When Ag$_4$NiIn$_3$ [P2/m] (+1% biaxial strain parallel to (100)) is calculated with DFT-PBEsol, the DOS near E$_F$ (about ±0.2 eV) is 0.328 states/eV per atom, the E$_{strained}$ − E$_{unstrained}$ is 1.319 meV per atom and the average in-plane stress (tensile positive) is 1.163 GPa.

We ran hybrid DFT (HSE06) on Rb$_2$TaNbO$_6$ [Imm2] ([010]–[100] shear strain: +1.12%) and found that its CBM effective mass is 0.56 m_0.

We ran rVV10 on Sn$_2$GeCuSe$_4$ [Pm] and found that its formation energy per atom is -0.28 eV/atom.

We ran SOGGA on MnFe$_2$MgN [P4/mmm] ((001)-plane biaxial strain: +2%, cell clamped out of plane) and found that its computed E$_g$ is 0.00 eV.

When PdPbCl$_6$ [R$\bar{3}$m] is calculated with BEEF-vdW (remark: doubtful: it relaxed to a cell whose proportions differ from the given one's by over 8%), the CBM effective mass is 0.43 m_0.

When Sc$_2$CrNi$_9$ [P4/mmm] is calculated with PBEsol+SOC, the net magnetic moment μ is 0.07 μB per atom.

We ran HSE06+D3(BJ) on In$_2$Al$_2$STe$_3$ [P3m1] (remark: doubtful: it includes the strain energy of another functional's geometry) and found that its formation energy per atom is -0.43 eV/atom.

We ran DFT (r2SCAN) on YLuCr$_2$O$_8$ [I$\bar{4}$m2] (alternating spin-up and spin-down (001) planes) and found that its DOS near E$_F$ (about ±0.4 eV) is 0.372 states/eV per atom, its maximum spin magnetic moment on a single atom is 0.974 μB and its energy referenced to the state obtained from a ferromagnetic (FM) initial guess is 33.88 meV per Cr atom.

We ran MGGAC on KNaCdSnS$_4$ [C2] (remark: doubtful: the cells may differ in a second way, such as a distortion that only some of them made, so their differences needn't come from the stated change) and found that its computed E$_g$ is 2.24 eV.

When VO$_2$ [C2/m] is calculated with DFT-PBEsol, the DOS near E$_F$ (about ±0.2 eV) is 0.419 states/eV per atom, the spin polarisation near the Fermi level is 94.62 %, the VRH shear modulus G is 69.75 GPa, the VRH-averaged elastic modulus E is 182.6 GPa, the maximum spin magnetic moment on a single atom is 1.084 μB and the ν$_{VRH}$ is 0.309.

When NbCo$_3$Al$_2$ [P4/mmm] is calculated with DFT (r2SCAN) (remark: doubtful: it includes the strain energy of another functional's geometry), the formation energy per atom is -0.39 eV/atom.

We ran hybrid DFT (HSE06) on Na$_2$MnF$_6$ [P$\bar{3}$1m] (alternating spin-up and spin-down (0001) planes) and found that its computed E$_g$ is 5.62 eV.

We ran DFT-PBEsol on Ca$_2$AlNbO$_6$ [Fm$\bar{3}$m] and found that its minimum optical phonon frequency ω$_{min}$ at the Γ point (imaginary modes negative) is -194.1 cm-1, its mean electronic dielectric constant ε$_∞$ is 4.674, its n$_∞$ (orientational average) is 2.162 and its birefringence (n$_e$ − n$_o$) is 0.000.

When Mo2WCo3AlGe2 [Pm] is calculated with PET-OMat-S (machine-learned potential), the bulk modulus is 199 GPa.

We ran hybrid DFT (HSE06) on C$_5$Cl$_8$F$_4$N$_2$O [C2/c] and found that its computed E$_g$ is 5.73 eV.

We ran vdW-DF3-opt1 on Mg$_4$IrPdIn$_2$ [P$\bar{6}$m2] and found that its V/N is 19.3 A^3/atom.

We ran PET-OMat-S (machine-learned potential) on CoNiCu$_5$ [Cm] and found that its formation energy per atom is 0.08 eV/atom.

When Co$_2$NiIn$_2$ [R3m] is calculated with hybrid DFT (HSE06), the computed E$_g$ is 0.00 eV.

When Na2WF6 [Immm] is calculated with DFT (r2SCAN), the Debye temperature (elastic) is 379.7 K.

When CaMgPH [R-3m] (+2% biaxial strain in the (0001) plane) is calculated with DD-PBE0, the computed E$_g$ is 2.09 eV.

When Ga$_5$Al$_3$Se$_7$S [P3m1] (P = 0.5 GPa) is calculated with HSE06+D3, the unit-cell edge length a is 3.718 Å, the unit-cell edge length c is 32.33 Å, the crystal density is 4.353 g/cm^3, the average nearest-neighbor distance is 2.431 Å, the smallest first-neighbour distance of selenium is 2.430 Å and the longest Se bond length in the first coordination shell is 2.448 Å.

When BaSrTi$_2$O$_6$ [P4/mmm] ((001)-plane biaxial strain: +1.6%, cell clamped out of plane) is calculated with DFT (r2SCAN), the average nearest-neighbor distance is 2.149 Å, the smallest first-neighbour distance of barium is 2.842 Å and the longest Ba bond length in the first coordination shell is 2.864 Å.

When Pd$_5$GeP [P4/mmm] is calculated with DFT (r2SCAN), the bulk modulus is 177 GPa.

When Fe$_2$C [I4/mcm] is calculated with DFT-PBEsol, the V/N is 8.5 A^3/atom.